First-principles data

Task: estimate the HSE06 result for neutral Cu on the Pd site (Cu_Pd) (site 3 of 3) in Pd5CuGa6 in No. 12 (36-atom supercell, elemental reference states) (remark: doubtful: it includes the strain energy of another functional's geometry).
Answer: formation enthalpy 1.3 eV

Task: estimate the LDA result for Pt substituting for Cu (next to 6 Au and 6 Cu) in Au4Cu5 in I4/mmm (1 in 15).
Answer: density of electronic states g(E) within roughly 0.4 eV on either side of the Fermi level 0.284 states/eV per atom